Calculated properties

Crystal & Space group & Case & Theory & Remark & Result \\
\hline
hydroxylated bixbyite In2O3(111), with 3.4 bridging OH per nm² & - & O atom (in C2H6InO; bonded to C and In; accepting an H bond from O) of the adsorbed product of the step O-InMe2* + H2O2 → O-InMe(OMe)* + H2O (earlier: InMe3 binds at O-H and loses Me as CH4), coverage 0.56 per nm² & HSE06 ΔSCF on r2SCAN+rVV10 geometries & not checked against measurements; the product may have lower forms & O 1s XPS chemical shift vs. O bonded to both H and O in the free H₂O₂ molecule -5.58 eV \\
bilayer of a-HfO₂ on top of a-InGa₃Zn₂O₈ & - & O atom (bonded to 1 Ga at 1.90 Å, 1 Zn at 1.99 Å and 1 Hf at 2.03 Å; 3.1 Å from the defect's centre; 0.2 Å into the amorphous InGa3Zn2O8 from the interface) at a Ga vacancy with added 3 H (charge 0; 2.5 Å into the amorphous InGa3Zn2O8 from the interface) in a stack & PBEsol ΔSCF on HSE06 geometries & atoms' shifts narrowly missed their lab check; one small model of the interface & change in the same atom's O 1s binding energy on introducing the defect 0.07 eV; ΔE_B^initial(O 1s) vs. the same atom without the defect 0.02 eV; screening part of the defect-induced O 1s core-level shift (same atom, with vs. without the defect) 0.05 eV \\
amorphous In-Zn oxide (In:Zn = 5:1) & - & O atom (of a hydroxyl; neighbours In at 2.24 Å (which has 6 O), In at 2.37 Å (6 O), In at 2.46 Å (6 O); H at 0.971 Å; 0.97 Å from the defect) at interstitial H (charge +1; as a hydroxyl; nearest metals In at 2.7 Å, Zn at 2.7 Å, In at 2.8 Å, In at 2.9 Å and In at 3.2 Å) & r2SCAN ΔSCF & a learned potential made the glass; includes a lasting rearrangement of the glass; without the cell's charged background, about 0.2 eV higher per unit of positive charge & ΔE_B(O 1s) with respect to the pristine-film O average 1.60 eV \\
h-BN & P6₃/mmc, #194 & Si_B-O_N pair, at the measured lattice, charge 0, atom: O with 2 B at 1.44 Å and 1 Si at 1.91 Å, part of the defect & r2SCAN ΔSCF & such values missed their lab check & O 1s BE shift referenced to the oxygen-on-nitrogen defect with charge +1 -2.64 eV; initial-state contribution to the O 1s core-level shift relative to substitutional O on the N site in charge state +1 -2.42 eV; O 1s XPS shift due to final-state effects (referenced to oxygen substituting for nitrogen in the +1 charge state) -0.22 eV \\
HfSiO4 & I41/amd & P on Si's site next to a vacancy of Hf, charge -3, atom: O with 1 P at 1.50 Å and 1 Hf at 2.09 Å, 1.5 Å from the defect & PBEsol ΔSCF on r2SCAN geometries & such values missed their lab check & E_B(O 1s) − E_B(O 1s, perfect crystal) -0.58 eV \\
amorphous In-Ga-Zn-O (In:Ga:Zn = 1:2:1) & - & O atom (neighbours Ga at 1.86 Å (which has 4 O), Ga at 1.86 Å (5 O), In at 2.25 Å (6 O)), defect-free, quenched sample 7 & r2SCAN ΔSCF & not checked against measurements; a learned potential made the glass & ΔE_B(O 1s) with respect to the pristine-film O average -0.20 eV \\
amorphous Ga-Zn oxide (Ga:Zn = 5:1) & - & O atom (neighbours Ga at 1.82 Å (which has 4 O), Ga at 1.91 Å (5 O), Ga at 1.95 Å (5 O); 3.56 Å from the defect) at an O vacancy holding one H (charge -1; as H on metal; the missing O was bonded to 3 Ga; nearest metals Ga at 1.8 Å, Ga at 1.8 Å, Ga at 2.5 Å, Ga at 3.4 Å and Ga at 3.7 Å) & r2SCAN ΔSCF & not checked against measurements; a learned potential made the glass; metals trap two of the electrons; without the cell's charged background, about 0.2 eV higher per unit of positive charge & ΔE_B(O 1s) with respect to the pristine-film O average -0.29 eV \\
amorphous Ga-Zn oxide (Ga:Zn = 1:5) & - & O atom (neighbours Zn at 1.91 Å (which has 4 O), Zn at 1.95 Å (4 O), Zn at 1.99 Å (4 O), Zn at 2.05 Å (4 O)), defect-free, quenched sample 7 & r2SCAN ΔSCF & not checked against measurements; a learned potential made the glass & ΔE_B(O 1s) with respect to the pristine-film O average 0.03 eV \\
amorphous In-Zn oxide (In:Zn = 2:1) & - & O atom (neighbours Zn at 1.92 Å (which has 5 O), Zn at 1.94 Å (4 O), In at 2.15 Å (4 O); 3.05 Å from the defect) at an O vacancy holding one H (charge +1; as H on metal; the missing O was bonded to 3 In; nearest metals In at 1.7 Å, In at 2.0 Å, In at 3.3 Å, Zn at 3.5 Å and In at 3.6 Å) & r2SCAN ΔSCF & not checked against measurements; a learned potential made the glass; includes a lasting rearrangement of the glass; without the cell's charged background, about 0.2 eV higher per unit of positive charge & ΔE_B(O 1s) with respect to the pristine-film O average -0.55 eV \\
α-quartz GeO2 & P3121 & Y on Ge's site next to interstitial H, charge 0, atom: O with 1 H at 0.99 Å, 1 Ge at 1.80 Å and 1 Y at 2.30 Å, 1.0 Å from the defect & HSE06 ΔSCF on r2SCAN geometries & such values missed their lab check & E_B(O 1s) − E_B(O 1s, perfect crystal) 1.47 eV \\
hexagonal La₂O₃ & - & Zr_La-Al_La pair, charge -1, atom: O with 1 Al at 1.77 Å, 1 Zr at 2.38 Å and 2 La at 2.48 to 2.49 Å, 1.8 Å from the defect & r2SCAN ΔSCF & such values missed their lab check & ΔE_B(O 1s) relative to the same site in the perfect lattice 0.44 eV; O 1s BE shift referenced to the mean over O sites in the pristine host 0.57 eV; initial-state O 1s binding-energy shift with respect to the corresponding site in the pristine crystal 0.17 eV; screening contribution to the O 1s binding-energy shift with respect to the corresponding site in the pristine crystal 0.27 eV \\
Si(100)-(2×1), with one F on each dimer atom & - & O atom (in CH2O2; bonded to H and C) of reacted HCOOH (inserted into a surface Si-Si bond), coverage 0.85 per nm² & PBEsol ΔSCF on r2SCAN+rVV10 geometries & not checked against measurements; other products may be lower & O 1s core-level shift with respect to the O atom bound to H and C in gaseous HCOOH -1.46 eV \\
sandwich of non-crystalline Al₂O₃ between tungsten (110) slabs enriched in oxygen by 6.2 atoms per nm² & - & O atom (bonded to 3 Al at 1.82 to 1.88 Å; 2.8 Å from the defect's centre; 3.3 Å into the amorphous Al2O3 from the electrode's outer plane) at interstitial O (1.3 Å outside the electrode's outer plane) in a stack & r2SCAN ΔSCF & atoms' shifts narrowly missed their lab check; one small model of the interface; the stack has a lower, rebuilt form & change in the same atom's O 1s binding energy on introducing the defect -0.19 eV \\
bilayer of a-SiO₂ on top of a-InGaZnO₄ & - & O atom (bonded to 1 H at 1.02 Å and 2 Ga at 1.86 to 2.02 Å; bonded to the added H; 4.2 Å into the amorphous InGaZnO4 from the interface) at a Ga vacancy with added H (charge -2; 3.0 Å into the amorphous InGaZnO4 from the interface) in a stack & r2SCAN ΔSCF on HSE06 geometries & atoms' shifts narrowly missed their lab check; one small model of the interface; includes a wider rearrangement of the stack & O 1s XPS peak shift toward higher binding energy from the average position inside the amorphous InGaZnO₄ before the defect is introduced 0.78 eV \\
amorphous In-Ga-Zn oxide (In:Ga:Zn = 1:4:1) & - & O atom (neighbours Ga at 1.89 Å (which has 4 O), Ga at 1.93 Å (4 O), Ga at 1.95 Å (4 O); 2.32 Å from the defect) at an O vacancy with one H 2.5 Å away (charge +1; as H on metal; the missing O was bonded to 3 Ga; the metals nearest to the vacant site are Ga at 1.8 Å, Ga at 2.2 Å, Ga at 2.3 Å, Zn at 2.8 Å and Ga at 3.1 Å) & r2SCAN ΔSCF & not checked against measurements; a learned potential made the glass; without the cell's charged background, about 0.2 eV higher per unit of positive charge & ΔE_B(O 1s) with respect to the pristine-film O average 0.65 eV \\
bare β-Si₃N₄ (0001) surface & - & O atom (in C12H9Co2O6; bonded to C, and to Si of the surface; O-C 1.32 Å, O-surface Si 1.69 Å; one of 2 alike) of reacted dicobalt hexacarbonyl tert-butylacetylene (split into C12H9Co2O6 (on N and Si) and H (on N)), coverage 0.67 per nm² & r2SCAN ΔSCF on r2SCAN+rVV10 geometries & not checked against measurements; the surface is metastable, as it has a lower form; other products may be lower & core-level O 1s binding-energy shift (relative to O bonded to C in gaseous CCTBA) -1.70 eV; initial-state part of the O 1s shift (relative to O bonded to C in gaseous CCTBA) -0.77 eV; final-state (screening) part of the O 1s shift (relative to O bonded to C in gaseous CCTBA) -0.93 eV \\
amorphous In-Ga mixed oxide with a molar In-to-Ga ratio of 1:1 & - & O atom (of those within 4 Å) whose 1s level changes most at interstitial H (charge -1) & LAK ΔSCF on r2SCAN geometries & not checked against measurements; a learned potential made the glass; without the cell's charged background, about 0.2 eV higher per unit of positive charge; some sites include a lasting rearrangement of the glass; most sites probably have a lower form & average O 1s BE shift for the 5 sites with 3 In and 1 Ga nearest neighbors (vs. the O mean in the defect-free film) -0.40 eV; average O 1s BE shift for the 11 sites with 1 In and 2 Ga nearest neighbors (vs. the O mean in the defect-free film) -0.22 eV \\
orthorhombic-phase (100) Hf₀.₅Zr₀.₅O₂ on top of a-SiO₂ & - & O atom (bonded to 1 H at 0.96 Å and 1 Si at 1.65 Å with an angle of 115°; bonded to the added H; 1.3 Å into the amorphous SiO2 from the interface) at interstitial H (charge +1; 2.1 Å into the amorphous SiO2 from the interface) in a stack & HSE06 ΔSCF & atoms' shifts narrowly missed their lab check; one small model of the interface; the alloy is an ordered stand-in & change in the same atom's O 1s binding energy on introducing the defect 2.51 eV \\
low-cristobalite SiO₂ (101) facet terminated by single silanols at 4.9/nm² & - & O atom (in a molecule with no bond to the surface; bonded to C and Si; accepting an H bond from O; one of 3 alike) of intact adsorbed SiMe(OMe)3, coverage 0.61 per nm² & PBEsol ΔSCF on r2SCAN+rVV10 geometries & not checked against measurements & core-level O 1s binding-energy shift (relative to O bonded to C and Si in gaseous SiMe(OMe)3) 0.75 eV \\
pristine (-111) facet of m-HfO₂ & - & O atom (in C12H10Co2O6; bonded to C; one of 3 alike) of reacted dicobalt hexacarbonyl tert-butylacetylene (rearranged), coverage 0.76 per nm² & r2SCAN ΔSCF on r2SCAN+rVV10 geometries & not checked against measurements; other products may be lower; less sure, as electrons probably drifted into a level that the hole pulls down & core-level O 1s binding-energy shift (relative to O bonded to C in gaseous CCTBA) -0.11 eV; final-state (screening) part of the O 1s shift (relative to O bonded to C in gaseous CCTBA) -1.00 eV \\
amorphous In-Ga oxide (In:Ga = 1:5) & - & O atom (neighbours Ga at 1.86 Å (which has 4 O), Ga at 1.89 Å (3 O), In at 2.13 Å (6 O); 2.42 Å from the defect) at an O vacancy holding one H (charge -1; as H on metal; the missing O was bonded to 1 In and 2 Ga; nearest metals Ga at 1.4 Å, Ga at 1.6 Å, In at 2.4 Å, Ga at 2.9 Å and Ga at 3.4 Å) & HSE06 ΔSCF on r2SCAN geometries & not checked against measurements; a learned potential made the glass; metals trap two of the electrons, and in HSE06 such forms are almost never as stable as charge +1; without the cell's charged background, about 0.2 eV higher per unit of positive charge & ΔE_B(O 1s) with respect to the pristine-film O average -0.75 eV \\
amorphous In-Zn mixed oxide with a molar In-to-Zn ratio of 1:2 & - & O atom (neighbours Zn at 1.91 Å (which has 3 O), Zn at 2.00 Å (5 O), Zn at 2.04 Å (4 O), Zn at 2.20 Å (5 O); 2.49 Å from the defect) at an O vacancy holding one H (charge +1; as H on metal; the missing O was bonded to 4 Zn; nearest metals Zn at 1.8 Å, Zn at 1.8 Å, Zn at 2.0 Å, Zn at 2.4 Å and Zn at 3.1 Å) & HSE06 ΔSCF on r2SCAN geometries & not checked against measurements; a learned potential made the glass; without the cell's charged background, about 0.2 eV higher per unit of positive charge & ΔE_B(O 1s) with respect to the pristine-film O average 0.22 eV \\
hydroxylated α-Al₂O₃(1-102) (4.1 terminal OH/nm², 4.1 bridging OH/nm²) & - & O atom (bonded to C, and to Al of the surface; accepting an H bond from O) of intact adsorbed acetic acid, coverage 0.82 per nm² & PBEsol ΔSCF on r2SCAN+rVV10 geometries & not checked against measurements; a bond of the surface opens & O 1s core-electron binding energy shift (ΔCEBE) relative to O bound to C in an isolated AcOH molecule -1.76 eV \\
amorphous In-Zn mixed oxide with a molar In-to-Zn ratio of 1:3 & - & O atom (of a hydroxyl; neighbours Zn at 1.99 Å (which has 4 O), Zn at 1.99 Å (4 O), Zn at 1.99 Å (4 O); H at 1.033 Å; 1.03 Å from the defect) at interstitial H (charge +1; as a hydroxyl; nearest metals Zn at 2.4 Å, Zn at 2.4 Å, Zn at 2.5 Å, Zn at 2.5 Å and In at 3.0 Å) & HSE06 ΔSCF on r2SCAN geometries & a learned potential made the glass; includes a lasting rearrangement of the glass; without the cell's charged background, about 0.2 eV higher per unit of positive charge & ΔE_B(O 1s) with respect to the pristine-film O average 0.93 eV \\